Crystal	Case	Functional	Remark	E_seg vs. substitutional solute in bulk Al (E_seg < 0: segregation favored) [eV]
Si solute atom at the [001] symmetric tilt Σ5 (310) grain boundary in face-centred cubic Al	X_Al substitutional at the GB, distance to GB plane 1.3 Å, one X atom per 1.01 nm²	DFT-r2SCAN	this method missed its lab check	-0.29